Simulation summary

B2 Cr1 Ir5 Mg2 [P4/mbm] / DFT (r2SCAN) / density ρ 13.90 g/cm^3 / decomposition energy ΔEd (compound minus competing phases) -12 meV atom⁻¹ / cohesive energy per atom 5.96 eV/atom / electronic DOS g(EF) 0.20 per eV per atom
P63/mmc Mg(10-10) on I41/amd MoB(001) / r2SCAN+rVV10 / work of separation per unit area 2.46 J/m^2 / shortest film–substrate distance 2.20 angstrom / CPD -1.05 eV
MgBr2 on HfNCl / r2SCAN+rVV10 with HSE06 band edges / band offset CBM(MgBr2) − CBM(HfNCl) 1.96 eV
Sn(100) on Nb2O5(111) (B-type pentoxide structure) / r2SCAN+rVV10 / equilibrium interface separation deq 2.29 angstrom
silver(111) [Fm-3m] on germanium telluride (11-20) [R3m] / r2SCAN+rVV10 with HSE06 band edges (remark: this method failed a lab check: a barrier's change between two metals on one substrate) / φBn 0.494 eV
La2Ni16Ga [R3m] / DFT (r2SCAN) / cell volume per atom 12.9 Å3/atom
barium zirconate/4H-SiC interface / r2SCAN with hybrid band edges (remark: a learned potential made the glass) / hole tunneling barrier 1.98 eV
Ta6Co16Si7 G phase / DFT (r2SCAN) / in-plane strain for the best match to the AlN(0001) substrate without symmetry breaking 21 % / smallest commensurate supercell area on AlN(0001) with strain ≤ 2% 159 Å² / misfit strain for the best simple symmetry-preserving match to AlN(0001) 21 % / misfit strain for the best simple lattice match to AlN(0001) 21.0 %
SrMg5Si2 [Immm] / DFT (r2SCAN) / net spin moment 0.00 Bohr magnetons per atom
titanium disilicide (010) [Cmcm]/hafnium digermanide (010) [Cmcm] / r2SCAN+rVV10 / shortest film–substrate distance 2.44 angstrom
zirconium trialuminide (001) [I4/mmm] on cadmium sulfide (110) [F-43m] / r2SCAN+rVV10 with HSE06 band edges (remark: this method failed a lab check: a barrier's change between two metals on one substrate) / φBn -0.0376 eV / φBp 2.15 eV
Ti2GaN MAX phase / DFT (r2SCAN) / in-plane strain for the best match to the ZnO(0001) substrate without symmetry breaking 6.5 % / smallest commensurate supercell area on ZnO(0001) with strain ≤ 2% 145 Å² / misfit strain for the best simple symmetry-preserving match to ZnO(0001) 7.9 % / misfit strain for the best simple lattice match to ZnO(0001) 7.9 %
dysprosium(0001) [P6_3/mmc]/molybdenum dioxide (010) [P2_1/c] / r2SCAN+rVV10 / work of separation per unit area 3.67 J/m^2 / shortest film–substrate distance 2.13 angstrom / CPD -2.78 eV
Sr2YTaO6 [P21/c], partner: Al(001), face: (1 1 -1) / r2SCAN with HSE06's edges / n-type Schottky barrier height with Al(001) (r2SCAN with HSE06 band edges) 1.14 eV / r2SCAN hole SBH in contact with Al(001) using band edges from HSE06 4.35 eV
cesium hexafluorogermanate (111) [Fm-3m] grown on 6H silicon carbide (0001)A, coincidence cell 2 / r2SCAN+rVV10 with HSE06 band edges / band offset VBM(Cs2GeF6) − VBM(SiC) -5.84 eV / band offset CBM(Cs2GeF6) − CBM(SiC) 0.0366 eV
CaZnF4(001) [I4_1/a] grown on InGaN2(010) [Pmc2_1] [wurtzite (10-10)] / r2SCAN+rVV10 with HSE06 band edges / band offset VBM(CaZnF4) − VBM(InGaN2) -4.97 eV / band offset CBM(CaZnF4) − CBM(InGaN2) 1.25 eV